First-principles data

r2SCAN meta-GGA gives Sr2AgGa5 (No. 63) a colour CIELAB (L*) of 80, a colour CIELAB (a*) of 0.00, a colour CIELAB (b*) of -1 and a colour CIELAB (C*) of 1. r2SCAN meta-GGA gives CaNiGa3 (No. 107) a colour CIELAB (L*) of 81, a colour CIELAB (a*) of 3, a colour CIELAB (b*) of 15 and a colour CIELAB (C*) of 15. r2SCAN meta-GGA predicts that FeRuIrAl (No. 216) has a colour CIELAB (L*) of 79, a colour CIELAB (a*) of 2, a colour CIELAB (b*) of -5 and a colour CIELAB (C*) of 6. r2SCAN meta-GGA gives Y2Fe5B4 (Fmmm) a colour CIELAB (L*) of 74, a colour CIELAB (a*) of -1, a colour CIELAB (b*) of 1 and a colour CIELAB (C*) of 1. r2SCAN meta-GGA gives BaRhZn3 (No. 12) a colour CIELAB (L*) of 80, a colour CIELAB (a*) of -1, a colour CIELAB (b*) of 3 and a colour CIELAB (C*) of 3. r2SCAN meta-GGA predicts that HfVCo4 (No. 216) has a colour CIELAB (L*) of 81, a colour CIELAB (a*) of 3, a colour CIELAB (b*) of 0.00 and a colour CIELAB (C*) of 3. r2SCAN meta-GGA gives Ca2LaAg4 (No. 71) a colour CIELAB (L*) of 83, a colour CIELAB (a*) of 1, a colour CIELAB (b*) of 3 and a colour CIELAB (C*) of 3. r2SCAN meta-GGA predicts that Sc6OsZn5 (No. 65) has a colour CIELAB (L*) of 75, a colour CIELAB (a*) of -1, a colour CIELAB (b*) of -1 and a colour CIELAB (C*) of 2. r2SCAN meta-GGA predicts that Ca2Pd4CuSb3 (No. 115) has a colour CIELAB (L*) of 76, a colour CIELAB (a*) of 1, a colour CIELAB (b*) of 6 and a colour CIELAB (C*) of 6. r2SCAN meta-GGA gives Zr4NiGe (No. 97) a colour CIELAB (L*) of 77, a colour CIELAB (a*) of 3, a colour CIELAB (b*) of 0.00 and a colour CIELAB (C*) of 3. r2SCAN meta-GGA predicts that GaSb2O6 (No. 136) has a colour CIELAB (L*) of 28, a colour CIELAB (a*) of -1, a colour CIELAB (b*) of -16 and a colour CIELAB (C*) of 16. r2SCAN+rVV10 gives AuSn4As2 (No. 2) a colour CIELAB (L*) of 85, a colour CIELAB (a*) of 0.00, a colour CIELAB (b*) of 2 and a colour CIELAB (C*) of 2.